Calculated properties

Crystal, Symmetry, Case, Theory, Remark, Result, measured
PrLuO3, Pnma, -, DFT-r2SCAN, -, "electronic permittivity 4.31; lowest optical vibration at Γ 69 cm⁻¹; highest vibration at Γ, with the longitudinal shift 629 cm⁻¹", -
SrCaTi2O6, Cmcm, -, DFT-r2SCAN, -, computed band gap 2.49 eV, -
PtGe3 (100), Cmce, -, DFT-r2SCAN, -, work function 4.43 eV, -
matlockite-type CaBrF, -, -, DFT-r2SCAN, -, density 3.71 g/cm³; energy above competing phases -24 meV/atom; cohesive energy 4.73 eV/atom, -
CuGeAsS, Pmn21, -, DFT-HSE06, -, computed least direct gap 0.42 eV; computed band gap with spin-orbit coupling 0.42 eV, -
Eu2HgTl, Fm-3m, -, r²SCAN+rVV10, -, elongation of the equilibrium shape 1; flatness of the equilibrium shape 1; mean surface energy of the equilibrium shape 0.843 J/m²; formation energy of a 5 nm particle -0.415 eV per atom; sphericity of the equilibrium shape 0.94, -
Y2Zr2O7 (111), Fd-3m, -, r²SCAN+rVV10, may be polar, surface energy 1.65 J/m², -
PrCu4Al, P-6m2, -, DFT-r2SCAN, -, formation energy -0.22 eV per atom, -
YBi3Ru4O14, R-3m, -, DFT-r2SCAN, -, bulk modulus 192 GPa, -
Mg2CdSe3, Cc, -, DFT-HSE06, -, computed band gap 2.89 eV, -
TlCdI3, Pnma, -, r²SCAN+rVV10, -, density 6.41 g/cm³; energy above competing phases 2 meV/atom; cohesive energy 2.30 eV/atom, -
Ba4BiS2 (001), Cmcm, -, DFT (LDA), -, work function 2.81 eV, -
TlF3, Pnma, -, r²SCAN+rVV10, -, formation energy -2.06 eV per atom, formation enthalpy -573 kJ/mol (orthorhombic)
MgZn4Te5, I-4, -, DFT-HSE06, -, computed band gap 2.49 eV, -
Ca2CeO4, Pbam, -, DFT-HSE06, -, volume 14.4 Å³ per atom, -
Au9Si2O8(NO3), P1, -, DFT-r2SCAN, -, density 9.63 g/cm³; energy above competing phases 242 meV/atom; cohesive energy 3.93 eV/atom, -
Ge3Si, P-4m2, -, r²SCAN+rVV10, -, elongation of the equilibrium shape 1; flatness of the equilibrium shape 1.02; mean surface energy of the equilibrium shape 1.36 J/m²; formation energy of a 5 nm particle 0.237 eV per atom; sphericity of the equilibrium shape 0.97; share of the equilibrium shape on {001} 2.1 %, -
Ga4SnS7, Pc, -, r²SCAN+rVV10, -, density 3.76 g/cm³; energy above competing phases -8 meV/atom; cohesive energy 3.85 eV/atom, "density 3.757 g/cm³ (monoclinic, calculated from X-ray cell)"
keatite (SiO2), -, B_i, DFT-r2SCAN, -, volume that one added B atom takes up 11.7 Å³; change of the cell's net moment with one B atom added 1 μB, -
K2Pd3S4, Fddd, -, DFT-r2SCAN, -, net magnetic moment 0.00 μB per atom, -
Li4Fe5Ti2O12, P21, -, r²SCAN+U, -, shear modulus 73 GPa; Young's modulus 184 GPa, -
Sc3RuC4, Immm, -, DFT-r2SCAN, -, surface energy of the lowest termination of the easiest face 1.89 J/m²; work function of the lowest termination of the easiest face 2.16 eV, -
W2Mo3Si3 (101), Ibam, -, DFT-r2SCAN, -, work function 4.51 eV, -
ordered W0.5Mo0.5 (111), Cmmm, -, DFT-r2SCAN, -, work function 4.72 eV, -